Simulation summary

Q: What does DFT (PBE) give for barium terbium niobium oxide (Ba2TbNbO6) [I4/m] (remark: 4f moments left out)?
A: The magnetization M is 0.00 μ_B/atom.